Crystal  Symmetry  Functional  m* of holes at 13° from the a-axis [m_e]  Hole effective mass along the b axis [m_e]  Valence-band hole effective mass at an angle of 13° to the reciprocal axis c* [m_e]
Cd2BiRb3O6  C2/m  r2SCAN meta-GGA  2.0  5.4  6.5